DFT results

We ran r2SCAN shifted to the HSE06 gap on SrGe2O3S2 in P21/c and found that its index of refraction for b-polarized light (589 nm) is 1.94, its RI at 589 nm (7° from the c axis) is 1.94 and its refractive index (589 nm, nearly ⊥ bc plane) is 2.12.